DFT results

At the r2SCAN+rVV10 level, Ag₂In₂STe₃ in C2 shows a theoretical density of 5.79 g/cm³, an E_compound − E_competing phases of 22 meV per atom and a cohesive energy per atom of 3.15 eV atom⁻¹. According to r2SCAN, Ba3ReN4 in Pmn21 has a theoretical density of 6.00 g/cm³, an E_compound − E_competing phases of 100 meV per atom, a cohesive energy per atom of 4.97 eV atom⁻¹ and a DOS at E_F of 0.10 per eV per atom.